1. Hf4NiGa (P4/mcc), (210) surface: DFT (r2SCAN) γ_surf 2.1 J/m²
2. hexagonal ScFe3B2 (P6/mmm): DFT (r2SCAN) bulk elastic modulus 197 GPa